r²SCAN gives BaCo3Cu2 [P6/mmm] a formation energy of 0.29 eV/atom.
rSCAN predicts that Sr3TiFe2O9 [P4/mmm] (remark: doubtful: it includes the strain energy of another functional's geometry) has a formation energy of -2.70 eV/atom.